crystal  symmetry  system  functional  remark  top optical phonon [cm-1]
Al1 Na1 Se2  C2, no. 5  +2.4% [010] uniaxial strain  r2SCAN  without LO-TO splitting  444
Al1 Pt1 V1  F-43m, no. 216  -  r2SCAN  without LO-TO splitting  307
RbPBr6  C2/m  +1.5% biaxial strain in the (001) plane  HSE06  without LO-TO splitting  373
Ge2 Si1 Sn1  Pm, no. 6  -  GFN1-xTB (tight binding)  without LO-TO splitting  369
Al2 Ga1 N5 Sc2  I-4m2, no. 119  -  r2SCAN  without LO-TO splitting  770
Bi1 F6 K1 Na1 Rb1  F-43m, no. 216  -  PBEsol  without LO-TO splitting  481
Ag1 Au2 Zn1  Fm-3m, no. 225  P = 16 GPa  HSE06  without LO-TO splitting  189
Ni4 S3 Te1  Pm, no. 6  -  rVV10  without LO-TO splitting  334
Ba2AlTaO6  Fm-3m  at 2 GPa  r2SCAN+D3(BJ)-ATM  without LO-TO splitting  800
Mg4Te3O  P-43m  -  r2SCAN  without LO-TO splitting  387
Ce1 Cl1 Te1  P4/nmm, no. 129  -  SevenNet-l3i5 (machine-learned potential)  without LO-TO splitting  197
BaAs2  P21/m  on the lattice of CaAs2  MACE-MPA-0 (machine-learned potential)  without LO-TO splitting  235